{"formula": "LiSr3AlSb2Se2(012) surface", "sg": "P21/c", "xc": "r²SCAN+rVV10", "E_surf [J m⁻²]": 0.73}